First-principles data

According to PBEsol, InSn3N in Pm-3m has an incompressibility of 68 GPa. According to GFN1-xTB (tight binding), ordered Sn0.1Si0.3Ge0.6 in Cm (pressurized to 2 GPa) has a min. optical phonon freq. at Γ (imag. as negative) of 24.31 cm-1. According to r²SCAN, Al2MgSe4 in I-42m (-1.5% biaxial strain parallel to (001)) has a volume per atom of 25 Å³ per atom. At the HLE17 level, InGa5N4As2 in P1 shows a computed band-gap energy of 0.0 eV. At the r²SCAN level, CaK2IBr3 in Cm (+1% strain applied along the [010] axis) shows a low-frequency dielectric constant of 7. At the r²SCAN level, WZr4 in I4/m shows a min. optical phonon freq. at Γ (imag. as negative) of 77.37 cm-1. According to r²SCAN+D3(BJ), NbSnS2Se2 in P-3m1 (+2.4% biaxial strain in the (0001) plane) has a (0001) out-of-plane strain of -1.705 %. At the PET-OMat-S (machine-learned potential) level, In4Zn2TiZr5 in I4/mmm shows a polycrystalline transverse sound velocity of 2.256 km/s and an elastic-constant Debye temperature T_D of 274.7 K. According to AM05, Cu3WMo2Ti3Hf3 in Imm2 (remark: doubtful: it includes the strain energy of another functional's geometry) has an enthalpy of mixing ΔH_mix from the F-43m end members HfTiMoCu and HfTiWCu of -1.03 meV per atom. According to r²SCAN, WMo2 in Fmmm (on the lattice of NbMo2) has a min. optical phonon freq. at Γ (imag. as negative) of 127.3 cm-1. According to HSE06, AuCu2La in P4/mmm has a ΔE_f of 0.0 eV/atom. At the MACE-MPA-0+D3(BJ) (machine-learned potential) level, Cd2BeS3 in P-3m1 shows a volume per atom of 17 Å³ per atom. According to MACE-MPA-0 (machine-learned potential), Hf3ZrC in Pm-3m has a ΔE_f of -0.3 eV/atom. According to mBEEF, Nb2PbSrO8 in C2/m has a ΔE_f of -2.6 eV/atom. At the PBEsol+D3 level, In3ZnAsS4 in P1 shows a volume per atom of 24 Å³ per atom. According to PBEsol, In2ScBN4 in C2/m has a computed band-gap energy of 0.4 eV. According to rVV10, NbWS2Se2 in P-6m2 (in the unit cell of WVS2Se2) has a min. optical phonon freq. at Γ (imag. as negative) of 24.80 cm-1. At the MACE-MPA-0 (machine-learned potential) level, PtIr2Cu3 in P-6m2 (+1.5% biaxial strain in the (0001) plane) shows a min. optical phonon freq. at Γ (imag. as negative) of 43.88 cm-1. According to PBEsol, Al5Rh2Ru3 in P2/m has an electronic density of states near the Fermi level (within about 0.2 eV) of 0.554 states/eV per atom, a VRH shear modulus G of 119.8 GPa, a modulus of elasticity (Hill average) of 303.6 GPa, a VRH Poisson's ratio of 0.267, an aggregate compressional wave velocity V_P of 6.806 km/s and a polycrystalline transverse sound velocity of 3.836 km/s. According to PET-OMAD-S (machine-learned potential), SrMgCu2Cd2 in P-3m1 has an incompressibility of 44 GPa. At the r²SCAN+D3(BJ) level, Ta4C2Se2TeS in Cm shows a crystal density of 10.04 g cm⁻³, an average nearest-neighbor distance ⟨d_NN⟩ of 2.386 angstrom, a length of lattice vector a of 19.32 angstrom, a unit-cell parameter b of 3.320 angstrom, a cell length c of 5.755 angstrom and a conventional unit-cell parameter β of 107.2 deg. At the r²SCAN level, In6NP4As in P3m1 (pressurized to 0.5 GPa) shows a volume per atom of 24 Å³ per atom. According to HSE06, Al2Ga2As3Sb in C2 (-2% biaxial strain parallel to (001)) has a computed band-gap energy of 1.5 eV. According to PBEsol, SnNbBa2O6 in P4/mmm has a min. optical phonon freq. at Γ (imag. as negative) of -116.2 cm-1.